LiUFe₄P₄ [Cmmm] by r2SCAN meta-GGA -> bulk modulus K 176 GPa